DFT results

When SiI2CH3* dissociation to CH3* and SiI2* on the silicon-terminated hexagonal MoSi2(10-11) surface is calculated with rev-vdW-DF2 (remark: this method missed its lab check; the surface itself rearranges), the activation barrier from the adsorbed reactant is 1.77 eV.

When the reaction cyclo[C(CF3)CHC(CF3)OSiO]* → SiOC(CF3)(CHC(CF3)(O))* on Rh(111) is calculated with rev-vdW-DF2 (remark: this method missed its lab check), the activation barrier from the adsorbed reactant is 0.21 eV.